DFT results

Calculations on Li2BiPuS4 in P2/m, no. 10 with DFT (r2SCAN) yield a Bader partial charge averaged over Li sites of 0.91 e, a Bader partial charge averaged over Bi sites of 1.37 e, a Bader partial charge averaged over Pu sites of 1.81 e and a Bader partial charge averaged over S sites of -1.25 e.

With r2SCAN+rVV10, we obtain for antifluorite Rb2Te in Fm-3m a Bader partial charge averaged over Rb sites of 0.76 e and a Bader partial charge averaged over Te sites of -1.52 e.

With r2SCAN+rVV10, we obtain for C14H13N3O6 in P2_1, no. 4 a Bader partial charge averaged over C sites of 0.18 e, a Bader partial charge averaged over H sites of 0.19 e, a Bader partial charge averaged over O sites of -0.74 e and a Bader partial charge averaged over N sites of -0.15 e.

With r2SCAN+rVV10, we obtain for GaSb4Te7 in P-3m1 a Bader partial charge averaged over Ga sites of 0.53 e, a Bader partial charge averaged over Sb sites of 0.58 e and a Bader partial charge averaged over Te sites of -0.41 e.

With DFT (r2SCAN), we obtain for BiAuO3 in Pbcm, no. 57 a Bader partial charge averaged over Bi sites of 2.00 e, a Bader partial charge averaged over Au sites of 1.14 e and a Bader partial charge averaged over O sites of -1.05 e.

Calculations on AgCuS in Pnma with DFT (r2SCAN) yield a Bader partial charge averaged over Ag sites of 0.33 e, a Bader partial charge averaged over Cu sites of 0.44 e and a Bader partial charge averaged over S sites of -0.78 e.

With DFT (r2SCAN), we obtain for RuPt8 in I4/mmm, no. 139 a Bader partial charge averaged over Ru sites of 0.65 e and a Bader partial charge averaged over Pt sites of -0.08 e.

With DFT (r2SCAN), we obtain for pyrochlore Eu2Ru2O7 a Bader partial charge averaged over Eu sites of 2.01 e, a Bader partial charge averaged over Ru sites of 1.95 e and a Bader partial charge averaged over O sites of -1.13 e.